Calculated properties

baddeleyite-type HfO2, Al–N defect pair (Al_Hf–N_O), in its lowest form at each charge by HSE (remark: the supercell may bias an open shell's anisotropy; not checked against measurements) -> change in defect formation energy at -1.5% volumetric strain under hydrostatic deformation, charge state +3, Fermi level at the VBM 9 meV, change in defect formation energy at +1.5% volumetric strain under hydrostatic deformation, charge state +3, Fermi level at the VBM -67 meV, formation enthalpy change of the defect in charge state +3 with -2% equibiaxial strain in the (001) plane, Fermi energy at the valence-band edge -13 meV, formation enthalpy change of the defect in charge state +3 with +2% equibiaxial strain in the (001) plane, Fermi energy at the valence-band edge -215 meV, formation energy relative to the unstrained crystal at -1% strain under [100] uniaxial stress, charge +3, Fermi energy at the valence band edge -33 meV, formation energy relative to the unstrained crystal at +1% strain under [100] uniaxial stress, charge +3, Fermi energy at the valence band edge 4 meV